Computed values

Calculations on monoclinic Ba2SiSe2S2 (P21/m, no. 11) with r2SCAN+rVV10 yield an elastic stiffness C11 of 54.9 GPa, an elastic stiffness C12 of 10.9 GPa, an elastic stiffness C13 of 25.4 GPa, an elastic stiffness C22 of 67.4 GPa, an elastic stiffness C23 of 19.4 GPa and an elastic stiffness C33 of 67.0 GPa. With r2SCAN+rVV10, we obtain for monoclinic USrK2Te4 (P2/m, no. 10) an E_form of -1.42 eV atom⁻¹. With r2SCAN+rVV10, we obtain for monoclinic PdYBaSe3 (P21/m, no. 11) an interband imaginary permittivity ε″ at 3 eV of 5.3 and an interband imaginary permittivity ε″ at 5 eV of 7.4. Calculations on MgCo5MnO12 (P1) with r2SCAN+U+rVV10 yield a ΔE_hull of 133 meV atom⁻¹ and a theoretical density of 5.01 g/cm^3. With r2SCAN+rVV10, we obtain for monoclinic Sn2In3GeTe6 (C2/m, no. 12) an average Bader volume of In of 23.2 Å^3, an average Bader volume of Sn of 24.8 Å^3, an average Bader volume of Ge of 21.3 Å^3 and an average Bader volume of Te of 36.0 Å^3. Calculations on La8IrPt5 (I-4) with r2SCAN yield a shortest La–Ir bond length of 2.85 Å and a shortest La–Pt bond length of 2.91 Å. Calculations on trigonal VBiCsCl6 (P312, no. 149) with r2SCAN+U+rVV10 yield an electron density-of-states effective mass of 2.6 m₀, an effective conduction band density of states (300 K) of 1.1e+20 cm⁻³, a gap to the next-higher conduction band in the same spin channel of 0.28 eV, a separation between the spin-up and spin-down conduction band minima of 0.04 eV, a hole effective mass m_h* of 29 m₀ and a valence band DOS mass of 9.5 m₀. Calculations on triclinic TiZnO3 (P-1, no. 2) with r2SCAN yield an electron occupation of the 3d subshell per zinc atom of 9.9, an occupied Zn 3d band center relative to the valence band maximum of -4.15 eV, an electron occupation of the 3d subshell per titanium atom of 2.0, an occupied Ti 3d band center relative to the valence band maximum of -2.81 eV, an electron occupation of the 2p subshell per oxygen atom of 5.0 and an occupied O 2p band center relative to the valence band maximum of -2.21 eV. Calculations on monoclinic GdSb3O9 (P21/m, no. 11) with r2SCAN yield an electron occupation of the 5p subshell per antimony atom of 1.1, an occupied Sb 5p band center relative to the valence band maximum of -4.96 eV, an electron occupation of the 2p subshell per oxygen atom of 5.0 and an occupied O 2p band center relative to the valence band maximum of -2.61 eV. Calculations on Sr2Ag3AuAl4 (P-4m2) with r2SCAN yield an average Bader volume of Sr of 19.3 Å^3, an average Bader volume of Ag of 30.0 Å^3, an average Bader volume of Au of 31.7 Å^3 and an average Bader volume of Al of 14.5 Å^3. With HSE06, we obtain for NaHBrCl (Cm) a calculated min. direct gap of 5.82 eV, a calculated band gap with SOC of 5.71 eV and a calculated direct gap E_g,dir with spin-orbit coupling included of 5.71 eV. With r2SCAN+rVV10, we obtain for tetragonal ZnSr2O2IBr (I4mm, no. 107) an electron density-of-states effective mass of 0.41 m₀, an effective conduction band density of states (300 K) of 6.5e+18 cm⁻³, an E_CB2 − E_CB1 of 1.29 eV, a hole effective mass m_h* of 0.75 m₀, a valence band DOS mass of 1.8 m₀ and a N_v at 300 K of 5.9e+19 cm⁻³. With HSE06, we obtain for C16H6O8Zn2 (C2/c) a calculated band gap E_g of 3.97 eV. With r2SCAN+rVV10, we obtain for orthorhombic Pa2Rb2S5 (Cmce, no. 64) a shortest Pa–S bond length of 2.72 Å and a shortest Rb–S bond length of 3.31 Å. Calculations on orthorhombic Zn2PtNi5 (Cmmm, no. 65) with r2SCAN yield a net spin moment of 0.35 μB per atom. Calculations on hexagonal Zn15Cu (P-6m2, no. 187) with r2SCAN yield an electron occupation of the 3d subshell per copper atom of 9.8, a normalized first moment of the occupied Cu 3d projected density of states about E_F of -3.68 eV, an electron occupation of the 3d subshell per zinc atom of 10 and a normalized first moment of the occupied Zn 3d projected density of states about E_F of -8.20 eV. Calculations on tetragonal InRhBa2N (P4/mmm, no. 123) with r2SCAN+rVV10 yield a reflectivity (450 nm) of 48 %, a reflectivity (550 nm) of 51 %, a reflectivity (633 nm) of 55 % and a reflectivity (650 nm) of 55 %. With r2SCAN + spin-orbit coupling, we obtain for trigonal Na2K3CsAs2 (P3m1, no. 156) a spin splitting of the valence band of 0.00 meV, a CB spin splitting of 0.00 meV and a spin-splitting parameter α of the conduction band of 0.06 eV Å. With r2SCAN, we obtain for tetragonal Rh2TiSc (P4/mmm, no. 123) a shortest Sc–Rh bond length of 2.73 Å and a shortest Ti–Rh bond length of 2.73 Å. With r2SCAN, we obtain for tetragonal Ti4HfN4 (I4/m, no. 87) (remark: metallic, and in good metals electrons carry most of the heat) an electronic thermal conductivity κ_e at 300 K estimated using the Wiedemann-Franz law of 18 W m⁻¹ K⁻¹, a ratio of bulk modulus to shear modulus of 1.77, a longitudinal elastic wave velocity (v_l) of 7.76 km s⁻¹, a shear wave velocity of 4.40 km s⁻¹, an average elastic wave velocity v_m of 4.90 km s⁻¹, a T_Debye of 656 K and a κ_ph,min of 1.9 W m⁻¹ K⁻¹. Calculations on monoclinic Zn3Mg9Ca (C2/m, no. 12) with r2SCAN yield a product of resistivity and electron mean free path along the least favourable axis of 17.5 ×10⁻¹⁶ Ω m². Calculations on rhombohedral Eu6IO12 (R-3, no. 148) with r2SCAN yield a V_zz at the I nucleus of 0.77 ×10²¹ V/m², a η_Q(I) of 0.00, an absolute value of eQV_zz/h at the iodine nucleus of 12.8 MHz and a maximum iodine nuclear quadrupole resonance (NQR) frequency of 3.83 MHz. Calculations on trigonal AlMgLiH6 (P321, no. 150) with r2SCAN yield a ΔE(VB1–VB2) of 0.00 eV. With r2SCAN, we obtain for orthorhombic Au2NiTi (Pmmn, no. 59) an electron occupation of the 3d subshell per titanium atom of 2.9, a normalized first moment of the occupied Ti 3d projected density of states about E_F of -2.38 eV, an electron occupation of the 3d subshell per nickel atom of 8.9, a normalized first moment of the occupied Ni 3d projected density of states about E_F of -1.62 eV, an electron occupation of the 5d subshell per gold atom of 9.6 and a normalized first moment of the occupied Au 5d projected density of states about E_F of -5.44 eV. Calculations on rhombohedral Pu3PaNa3Te8 (R-3m, no. 166) with HSE06 yield a calculated band gap E_g of 1.93 eV. Calculations on orthorhombic AlAu3Mg2Gd3 (Amm2, no. 38) with r2SCAN yield a N(E_F) of 0.63 per eV per atom. With r2SCAN, we obtain for tetragonal GaAuBaGe2 (I-4m2, no. 119) an average Bader volume of Ba of 25.6 Å^3, an average Bader volume of Au of 25.3 Å^3, an average Bader volume of Ga of 19.1 Å^3 and an average Bader volume of Ge of 21.9 Å^3. With r2SCAN, we obtain for orthorhombic CoCrP2 (Pmc21, no. 26) an atomic volume of 12.0 Å³/atom. With r2SCAN, we obtain for tetragonal AlLaSi (I41md, no. 109) a shortest Al–Si bond length of 2.45 Å and a shortest La–Si bond length of 3.26 Å. With r2SCAN, we obtain for tetragonal ZnNi4Y2Si3 (P-4m2, no. 115) an electron occupation of the 4d subshell per yttrium atom of 2.3, a normalized first moment of the occupied Y 4d projected density of states about E_F of -2.74 eV, an electron occupation of the 3d subshell per nickel atom of 8.9, a normalized first moment of the occupied Ni 3d projected density of states about E_F of -2.20 eV, an electron occupation of the 3d subshell per zinc atom of 9.9 and a normalized first moment of the occupied Zn 3d projected density of states about E_F of -7.42 eV. With r2SCAN+rVV10, we obtain for CrSnSe4 (C2/m) a N(E_F) of 0.51 per eV per atom. Calculations on triclinic Hg3Cs2Ge2S8 (P-1, no. 2) with r2SCAN+rVV10 yield an electron density-of-states effective mass of 0.37 m₀, an effective conduction band density of states (300 K) of 5.7e+18 cm⁻³, an E_CB2 − E_CB1 of 0.42 eV, a hole effective mass m_h* of 1.8 m₀, a valence band DOS mass of 2.3 m₀ and a N_v at 300 K of 8.9e+19 cm⁻³.